monoclinic W2Mo2Te3S3Se2 [Pm, #6] / LDA (remark: doubtful: it includes the strain energy of another functional's geometry) / energy relative to the composition-weighted average of WMoS3Se and WMoTe3Se in their R3m forms: -8.383 meV per atom